Computed values

We ran PBEsol on HSE06 geometries on the indium-manganese pair (InGa–MnGa) in wurtzite GaN in P63mc (charge 0, spin 2, about Cs symmetry, nucleus: Mn with 4 N at 1.92 to 2.03 Å, part of the defect and with the most spin) (remark: transition-metal guests' couplings missed their lab check; the orbital term is left out, and may be large) and found that its isotropic ⁵⁵Mn hyperfine coupling a is -83.5 MHz and its axial ⁵⁵Mn hyperfine coupling b (A∥ = a + 2b) is 18.5 MHz.